* PbHfO4 (No. 65), temperature: 300, grain: 20: Boltzmann equation in PET-MAD, on a structure that the potential relaxed and DFT didn't isotropic average of the lattice thermal conductivity κ_l at 300 K from MLP-based BTE calculations 19.35 W m-1 K-1, lattice contribution to the thermal conductivity at 300 K, maximum over all directions (Boltzmann transport, machine-learnt potential) 24.72 W m-1 K-1, lowest directional lattice thermal conductivity at 300 K from the Boltzmann transport equation with a machine-learning interatomic potential 15.26 W m-1 K-1, ratio of κ_L along the most conductive direction to that along the least conductive at 300 K (Boltzmann transport, ML interatomic potential) 1.62, MLIP-BTE average κ_lat at 300 K with no isotope scattering 19.43 W m-1 K-1, average phonon broadening relative to mode frequency at 300 K from the BTE with a machine-learning force field 1.60 %